Computed values

Q: What does detailed balance with unit sticking on r²SCAN+rVV10//rev-vdW-DF2 give for cyclo[CH2CH2CH2CH2CH2CH2] adsorbed on Mo(111) (remark: the same calculation in rev-vdW-DF2 missed its lab check on binding energies)?
A: The log10 k_des (s⁻¹) at 200 °C is 7.5, the log10 k_des (s⁻¹) at 300 °C is 8.8 and the log10 k_des (s⁻¹) at 400 °C is 9.6.